Simulation summary

Calculations on full-Heusler MnIr2Si with r²SCAN yield a volume of 13.5 A^3/atom.
With r²SCAN+rVV10, we obtain for SnSTe (P2/m) a volume of 28.0 A^3/atom.